{"formula": "mixed H/I-terminated Si(100)-(2×1), made from the one-H-per-dimer-atom surface by replacing 6.8 H per nm² with I", "case": "removal of one surface atom as SiI(g), periodic surface cell, 1.18 nm² in area", "xc": "HSE06//r2SCAN+rVV10", "remark": "not checked against measurements; an upper bound", "ΔE_removal at the most favorable site found, with any ligands drawn from the surface [eV]": 5.12}